First-principles data

With PBEsol, we obtain for Gd-substituted wurtzite Ga0.75Sc0.25N (16.7% cation-site substitution) (unstressed, one Ga28Sc12Gd8N48 SQS, uniform polarity inversion across the flat-layer hexagonal state) a spontaneous polarisation along c, taken as half the switched charge of 104.4 μC/cm². Calculations on a boron-for-magnesium substitution adjacent to a vacancy on the magnesium sublattice in periclase (MgO) (most stable configuration of each charge state) with HSEsol (remark: not checked against measurements) yield a (0/+) defect level above the top of the valence band of 0.71 eV, a linear pressure coefficient of ε(+1/0) − E_VBM of -25 meV/GPa and a pressure coefficient of the energy separation from the (+1/0) level up to the CBM of 89 meV/GPa. With r2SCAN-D4//ωB97X-D3(BJ), we obtain for the gas-phase dissociative electron attachment e⁻ + 4-MeOC6H4NH2 → C7H7O⁻ (SMILES COc1cc[c]cc1) + NH2 (parent molecule: 4-methoxyaniline) (remark: not checked against measurements) a thermochemical threshold Eth(0 K) of 3.29 eV. With transition-state theory on r2SCAN+rVV10, we obtain for Mo/Cu(111) (single adatom, 1.5% biaxial compression) (remark: not checked against measurements; only a scale, as the barrier is under 3 kT) a surface-diffusion hop rate per path, lowest-barrier direction, 25 °C of 5.6e+11 s⁻¹, a surface-diffusion hop rate per path, lowest-barrier direction, 100 °C of 6.5e+11 s⁻¹, a surface-diffusion hop rate per path, lowest-barrier direction, 250 °C of 7.7e+11 s⁻¹ and a surface-diffusion hop rate per path, lowest-barrier direction, 400 °C of 8.5e+11 s⁻¹. With LDA, we obtain for In-substituted wurtzite GaN (4.17% cation-site substitution) (stress-free, Ga46In2N48 SQS supercell, one configuration) (remark: the same calculation in r2SCAN+rVV10 missed its lab check) an ion-clamped dielectric constant perpendicular to c of 5.74 and a high-frequency relative permittivity ε∞ along c of 5.92. Calculations on N on Ge's site next to interstitial O in diamond-cubic Ge [Fd-3m] (at the measured lattice, charge -1, atom: Ge with 1 O at 1.77 Å, 1 N at 1.90 Å and 2 Ge at 2.44 to 2.53 Å, 1.8 Å from the defect) with r2SCAN yield a QTAIM atomic charge of Ge in the ground state of 1.07 e and a shift in the QTAIM atomic charge of Ge from its value in the defect-free crystal of 1.07 e. Calculations on O-site vacancy in amorphous quaternary In–Ga–Zn–O, In:Ga:Zn = 3:2:1 (174-atom supercell, sample 8, EF at the CBM, referenced to ½O2) with DD-PBE0 (remark: a learned potential made the glass; not checked against measurements) yield a combined formation (lowest) and long-range migration energy, E_f + Eb, in the +2 charge state of 4.25 eV. With HSE06 ΔSCF on r2SCAN+rVV10 geometries, we obtain for a Cl atom (bonded to Si of the surface; one of 2 alike) of reacted Cl2 (split into 2 × Cl (on Si)) on (2×1)-reconstructed Si(100) surface with each dimer atom capped by one F (coverage = 0.85/nm2) (remark: not checked against measurements; other products may be lower) a Cl 2p3/2 core-level shift with respect to Cl bound to another Cl in gaseous Cl2 of -2.45 eV. With rev-vdW-DF2, we obtain for a stack of α-In2Se3 (fourfold side down), α-In2Se3 (fourfold side up) and α-In2Se3 (fourfold side down) (bottom to top) in AbBcA BaCcB CaAbC stacking (stacking sequence read from the bottom up, capital letters denote anions) (remark: not checked against measurements) a lattice constant a (taken from the isolated layer and kept fixed) of 4.057 angstrom, an interlayer binding energy per interface of 16.49 meV/Å², a potential step ΔV (upper minus lower vacuum) of -1143.7 mV and a 2D polarization Pz (+z upward, normal to the layers) of -10.127 pC/m. With HSE06, we obtain for gallium on the zinc site adjacent to interstitial oxygen in indium gallium zinc oxide (InGaZnO4) [P2/m] (Ga and Zn ordered in rows, charge 0, spin 1/2, about C1 symmetry, nucleus: Ga with 5 O at 1.81 to 2.18 Å, 1.81 Å from the atom with the most spin) (remark: this charge is never the stable one; the isotropic part lacks core polarization) a Fermi contact term for ⁶⁹Ga of -71.2 MHz and a ⁶⁹Ga anisotropic hyperfine parameter b (A∥ = a + 2b) of -1.07 MHz. Calculations on a shorted capacitor of polar (Pca21) Hf0.5Zr0.5O2 (001) between Si-ended CoSi2(001) electrodes (8 cation planes thick, ordered alloy, fluorite-type CoSi2 strained to fit the film, abrupt single-domain model, polarization counted from cubic fluorite, at the interface that the polarization points toward) with r2SCAN+rVV10 (remark: not checked against measurements; the electrode is strained by up to 5.1%) yield a distance along the interface normal from the film's last cations to the 1st electrode layer of 2.31 angstrom, a rumpling of the electrode's first atomic plane of 0.07 angstrom, an areal charge density σ of the nearer electrode half from Bader analysis of 1.59 e/nm², an average Bader charge per O atom in the film's outermost O layer of -1.49 e and a height of the film's outermost O atom relative to its last cation plane of 0.62 angstrom. Calculations on an oxygen-for-sulfur substitution in 1T-HfS2 [P-3m1] with r2SCAN+rVV10 yield a Bader charge on O for defect charge state q = 0 of -1.33 e. With transition-state theory on optB88-vdW//r2SCAN+rVV10, we obtain for the reaction C4H11Si* + H* → C4H10 + H2Si* at a full inhibitor layer of butylsilane (bound by SiH3(nBu) + H* → SiC4H11* + H2; 2.7 per nm²) on amorphous Al2O3 with 7.2 OH per nm² (1.11 nm² cell) (remark: r2SCAN+rVV10 missed its lab check on layers' densities and losses; one patch of a glass that a learned potential made; the loss may only thin the layer; the slab has a lower form; with estimated vibrations) a lg(r_net / s⁻¹) per site, competing pathways excluded, T = 150 °C of -6.5, a lg(r_net / s⁻¹) per site, competing pathways excluded, T = 250 °C of -2.8, a lg(r_net / s⁻¹) per site, competing pathways excluded, T = 350 °C of -0.3 and a lg(r_net / s⁻¹) per site, competing pathways excluded, T = 450 °C of 1.6. With r2SCAN, we obtain for an O atom (bonded to 2 Ga and 1 Zn; 3.86 Å from the defect) at interstitial H (charge +1; as a hydroxyl; nearest metals In at 2.5 Å, In at 2.7 Å, Ga at 3.0 Å, In at 3.2 Å and In at 3.3 Å) in amorphous In-Ga-Zn-O (In:Ga:Zn = 1:4:1) (remark: not checked against measurements; a learned potential made the glass; without the cell's charged background, about 0.2 eV higher per unit of positive charge; with the core hole its sign may differ) an O 1s XPS binding energy shift (initial-state approximation) referenced to the mean of all O sites in the defect-free film of 0.14 eV and an O 1s binding energy shift without final-state effects, relative to the same atom in the absence of the defect of 0.17 eV. Calculations on gaseous Mg(O2CH)2 (name: bis(formato)magnesium) with ωB97X-D3(BJ) yield a zero-point energy correction of 1.321 eV. Calculations on H at an interstitial site in amorphous In-Ga-Zn oxide (In:Ga:Zn = 3:1:2 at. ratio) (N = 168 atoms, sample 2) with HSE06 (relaxed in HSE06) (remark: a learned potential made the glass; not checked against measurements; the RPA puts such levels lower in energy) yield a (+1/-1) CTL below the CBM (minimum-energy site for each charge, hydridic H only at -1) of -0.99 eV and a (+1/-1) charge transition level below the conduction band minimum, between the most stable site of each charge state of -0.80 eV.